DFT results

[SevenNet-l3i5 (machine-learned potential)] CoMn (P-6m2): ΔHf = -0.07 eV atom⁻¹